DFT results

Task: estimate the DFT-PBEsol result for Rb4TiVF10 in C2/m.
Answer: net moment 0.19 μB per atom

Q: What does DFT-PBEsol give for Sr3CoC3N3 in P63/m?
A: The volume is 17.2 Å³ per atom.

Q: What does DFT-r2SCAN give for a thin (001)-oriented layer of Sr2TcO4 (ca. 13 Å thick, outermost strontium exchanged for barium)?
A: The theoretical band gap is 0.00 eV.

Task: estimate the DFT-HSE06 result for the (010) surface of Rb2CaZn2S4 in C2/m (4.0 Å film).
Answer: electron affinity 1.59 eV

Task: estimate the DFT-PBEsol result for Be2GeSiP4 in I-4.
Answer: volume 17.0 Å³ per atom

Task: estimate the DFT (LDA) result for the (010) facet of WSb2S in C2/m (t_film = 6.4 Å).
Answer: work function 4.29 eV

Task: estimate the rMS-RPBEl result for the point defect Te_Cl in Na3InCl6 in R-3 (sublattice concentration 1/18).
Answer: net spin moment of the cell 1.002 μB and largest spin moment on one atom 0.470 μB

Task: estimate the DFT-HSE06 result for BaYIn2 in P4/mmm.
Answer: density of states within about 0.4 eV of the Fermi level 0.533 states/eV per atom